DFT results

| compound | space group | case | theory | remark | result |
|---|---|---|---|---|---|
| Pt2Ni2GeSi | P4mm | - | MACE-MPA-0 (machine-learned potential) | - | volume 13.4 Å³/atom |
| Pd3Au | I4/mmm | -0.75% (100) biaxial strain | r²SCAN+D3(BJ) | - | density of states within about 0.2 eV of the Fermi level 1.467 states/eV per atom; mean Fermi velocity 2.507 10⁵ m/s; energy relative to the unstrained cell 0.490 meV/atom; mean in-plane stress, positive in tension -0.692 GPa |
| ZnIn2GeN4 | I-42m | - | HSE06 hybrid DFT | without LO-TO splitting | highest zone-center phonon 717 cm-1 |
| Pb2CdSnTe4 | R3m | - | PET-OMat-S (machine-learned potential) | - | volume 33.1 Å³/atom |
| Ti3NbCN3 | Pmm2 | - | DFT (PBEsol) | without LO-TO splitting | highest zone-center phonon 675 cm-1 |
| Cs2RbTlCl4 | I4/mmm | under uniaxial strain of -2% in the [001] direction | SCAN+rVV10 | - | energy relative to the unstrained cell 2.798 meV/atom; uniaxial stress, positive in tension -1.008 GPa |
| Sr2CN2F2 | P-3m1 | - | HISS | - | calculated smallest direct gap 5.585 eV; shear modulus (Hill average) 20.98 GPa; Young's modulus (Hill average) 57.04 GPa; elastic constant C11 101.0 GPa; elastic constant C12 42.16 GPa; elastic constant C13 49.89 GPa |
| MgCd2S3 | I-4m2 | under uniaxial strain of +0.5% in the [001] direction | DD-r²SCANH | - | calculated band gap 3.29 eV |
| MgCd4S3Te2 | R3m | - | DFT (PBEsol) | doubtful: the gap is so narrow that the bands may be crossed or inverted | calculated band gap 0.12 eV |
| Ti2NbMo3N6 | R3 | - | MS-PBEl | doubtful: it includes the strain energy of another functional's geometry | formation energy -0.80 eV/atom |
| YLaSi2 | Pmc21 | with the lattice vectors of CaLaSi2 | r²SCAN+SOC | - | density of states within about 0.2 eV of the Fermi level 0.623 states/eV per atom |
| LiAgS | F-43m | - | MACE-MPA-0 (machine-learned potential) | doubtful: the cell is unstable against strain in DFT | elastic constant C11 35.17 GPa; elastic constant C12 55.94 GPa; elastic constant C44 -21.97 GPa |
| MgSc2SiO6 | R-3 | - | r2SCAN meta-GGA | doubtful | hole mass (harmonic mean over directions) 2.356 m_e |
| Cd3Se2Te | P3m1 | - | r2SCAN meta-GGA | - | formation energy -0.68 eV/atom |
| Cd4Bi2O | I4/mmm | - | DFT (PBEsol) | - | volume 23.2 Å³/atom |
| 1T-titanium disulfide | - | under +3.6% shear between [1-100] and [11-20] | HSE06+D3(BJ) | doubtful | calculated smallest direct gap 0.807 eV |